DFT results

When smithsonite (ZnCO3) in R-3c, No. 167 (at 5 GPa) is calculated with PBE, the me* is 0.69 m_0.
We ran PBE on orthorhombic PbCdSe2 in Pmn21, No. 31 and found that its E_form is -0.51 eV/atom.